Simulation summary

Calculations on Al3 Cu4 Ti1 in I4/mmm with r2SCAN-L (remark: doubtful: it includes the strain energy of another functional's geometry) yield a formation energy of -0.21 eV/atom.